First-principles data

formula; space group; case; theory; remark; result
monoclinic HfO₂; No. 14; nearest-neighbor Si_{Hf}–Fᵢ pair, charge -1, C1 symmetry; RPBE at r2SCAN's lattice; -; bond length Si-F (at the defect) 1.543 Å
hydroxyl-terminated α-Al₂O₃(0001) at a bridging OH coverage of 15.3 nm⁻²; -; Si atom (bonded to 2 F, and to O of the surface) of intact adsorbed SiF2, coverage 0.73 per nm²; r2SCAN+rVV10; -; "bond length Si-F 1.65 Å; bond length Si-O (to the surface) 1.85 Å; height above the adsorbate-free surface's top heavy atom 1.9 Å"
dimerized Si(100) (2×1) with a monolayer of F, one on each dimer atom; -; "surface Si atom (bonded to F and 3 Si, and to N of the adsorbate; 1.3 Å below the adsorbate-free surface's top heavy atom) beside intact adsorbed N2H4, coverage 0.85 per nm²"; r2SCAN+rVV10; -; "bond length Si-F 1.64 Å; shortest bond length Si-Si 2.37 Å; longest bond length Si-Si 2.49 Å; bond length Si-N (to the adsorbate) 2.09 Å"
dimerized (100) surface of Si₀.₅Ge₀.₅ with (2×1) periodicity and one hydrogen atom adsorbed on each dimer atom; -; "Si atom (in F2Si; bonded to 2 F, and to Si and Ge of the surface) of reacted SiF2 (inserted into a surface Ge-Si bond), coverage 0.82 per nm²"; r2SCAN+rVV10; "one random arrangement of the alloy; other products may be lower"; "bond length Si-F 1.60 Å; bond length Si-Si (to the surface) 2.34 Å; bond length Si-Ge (to the surface) 2.37 Å; height above the adsorbate-free surface's top heavy atom 1.4 Å"
pristine NiAl (110) facet; -; Si atom (bonded to F and 3 C) of intact adsorbed SiMe3F, coverage 1.08 per nm²; r2SCAN+rVV10; -; "bond length Si-F 1.67 Å; bond length Si-C 1.85 Å; height above the adsorbate-free surface's top heavy atom 3.7 Å"